Calculated properties

monoclinic BiSb3S2Se4 (No. 6) by HISS (remark: doubtful: it includes the strain energy of another functional's geometry) => formation energy referenced to the R-3m phases of Bi2SSe2 and Sb2SSe2 -14.01 meV/atom
monoclinic Bi3SbS2Se4 (No. 6) by HISS (remark: doubtful: it includes the strain energy of another functional's geometry) => formation energy referenced to the R-3m phases of Bi2SSe2 and Sb2SSe2 -2.781 meV/atom